DFT results

tetragonal TiPd2In [P4/mmm, tetragonal] by r2SCAN meta-GGA => c13 115.8 GPa, c33 169.1 GPa, c44 49.63 GPa, Voigt-Reuss-Hill Poisson ratio ν_VRH 0.374
tetragonal Mn5FeCo4 [P4/mmm, tetragonal] by r2SCAN meta-GGA (remark: doubtful) => c13 120.8 GPa, c33 261.4 GPa, c44 133.1 GPa, largest local magnetic moment (spin contribution) 3.245 μB, Voigt-Reuss-Hill Poisson ratio ν_VRH 0.243, longitudinal acoustic velocity (polycrystalline average) 6.196 km s⁻¹
GdSc2ZnN [P4/mmm] by HSE06 hybrid DFT => c13 38.25 GPa, c33 213.3 GPa, c44 69.94 GPa, largest local magnetic moment (spin contribution) 7.033 μB, Voigt-Reuss-Hill Poisson ratio ν_VRH 0.227, longitudinal acoustic velocity (polycrystalline average) 5.684 km s⁻¹
trigonal Sr5PbSe6 [P-31m, trigonal] by GAM => c13 17.81 GPa, c33 85.13 GPa, c44 21.89 GPa, Voigt-Reuss-Hill Poisson ratio ν_VRH 0.246, longitudinal acoustic velocity (polycrystalline average) 3.781 km s⁻¹, transverse wave speed c_T in a polycrystalline solid 2.195 km s⁻¹
tetragonal Cu2CdSiSe4 [I-42m, tetragonal] by DFT (PBEsol) => c13 58.63 GPa, c33 85.83 GPa, c44 35.01 GPa, Voigt-Reuss-Hill Poisson ratio ν_VRH 0.337, longitudinal acoustic velocity (polycrystalline average) 4.341 km s⁻¹, transverse wave speed c_T in a polycrystalline solid 2.153 km s⁻¹
tetragonal InAl4AsSb4 [I-4, tetragonal], at 1 GPa by DFT (PBEsol) => c13 45.87 GPa, c33 85.22 GPa, c44 37.37 GPa, Voigt-Reuss-Hill Poisson ratio ν_VRH 0.290, longitudinal acoustic velocity (polycrystalline average) 4.596 km s⁻¹, transverse wave speed c_T in a polycrystalline solid 2.499 km s⁻¹
hexagonal NaCaLuH6 [P-6, hexagonal] by DFT (PBEsol) => c13 24.29 GPa, c33 136.0 GPa, c44 40.06 GPa, Voigt-Reuss-Hill Poisson ratio ν_VRH 0.202, longitudinal acoustic velocity (polycrystalline average) 4.969 km s⁻¹, transverse wave speed c_T in a polycrystalline solid 3.038 km s⁻¹
tetragonal Co4AgAl5 [P4/mmm, tetragonal] by r2SCAN meta-GGA => c13 123.8 GPa, c33 203.8 GPa, c44 108.1 GPa, largest local magnetic moment (spin contribution) 0.618 μB, Voigt-Reuss-Hill Poisson ratio ν_VRH 0.262, longitudinal acoustic velocity (polycrystalline average) 6.499 km s⁻¹
tetragonal Mn2IrCo2PtAl2 [P-4m2, tetragonal] by DFT (PBEsol) => c13 183.6 GPa, c33 283.7 GPa, c44 137.7 GPa, largest local magnetic moment (spin contribution) 3.171 μB, Voigt-Reuss-Hill Poisson ratio ν_VRH 0.316, longitudinal acoustic velocity (polycrystalline average) 5.550 km s⁻¹
RaPdCl6 [R-3m] by DFT (PBEsol) => c13 19.03 GPa, c33 70.20 GPa, c44 12.64 GPa, Voigt-Reuss-Hill Poisson ratio ν_VRH 0.313, longitudinal acoustic velocity (polycrystalline average) 2.975 km s⁻¹, transverse wave speed c_T in a polycrystalline solid 1.553 km s⁻¹
tetragonal NiPt5Cu4 [P4/mmm, tetragonal] by r2SCAN meta-GGA => c13 187.8 GPa, c33 245.2 GPa, c44 100.8 GPa, largest local magnetic moment (spin contribution) 1.066 μB, Voigt-Reuss-Hill Poisson ratio ν_VRH 0.348, longitudinal acoustic velocity (polycrystalline average) 4.456 km s⁻¹
tetragonal Bi2OS2 [P4/nmm, tetragonal] by r2SCAN+D3(BJ) => c13 36.81 GPa, c33 85.83 GPa, c44 14.56 GPa, Voigt-Reuss-Hill Poisson ratio ν_VRH 0.312
rhombohedral Hf2ReMn3 [R-3m, rhombohedral] by r2SCAN meta-GGA => c13 117.5 GPa, c33 326.6 GPa, c44 77.28 GPa, largest local magnetic moment (spin contribution) 2.155 μB, Voigt-Reuss-Hill Poisson ratio ν_VRH 0.280, longitudinal acoustic velocity (polycrystalline average) 4.828 km s⁻¹
tetragonal Sr2Ca2Sb2S [I4/mmm, tetragonal] by DFT (PBEsol) => c13 14.38 GPa, c33 93.31 GPa, c44 18.71 GPa, Voigt-Reuss-Hill Poisson ratio ν_VRH 0.233, longitudinal acoustic velocity (polycrystalline average) 4.388 km s⁻¹, transverse wave speed c_T in a polycrystalline solid 2.589 km s⁻¹
tetragonal HfIr [P4/mmm, tetragonal] by DFT-LDA => c13 218.8 GPa, c33 362.4 GPa, c44 78.13 GPa, Voigt-Reuss-Hill Poisson ratio ν_VRH 0.371, longitudinal acoustic velocity (polycrystalline average) 4.288 km s⁻¹, transverse wave speed c_T in a polycrystalline solid 1.944 km s⁻¹
monoclinic bismuth telluride (Bi2Te3) [C2/m, monoclinic] by rev-vdW-DF2 (remark: doubtful: it relaxed to a cell whose proportions differ from the given one's by over 8%) => c13 16.18 GPa, c33 36.35 GPa, c44 8.33 GPa, Voigt-Reuss-Hill Poisson ratio ν_VRH 0.303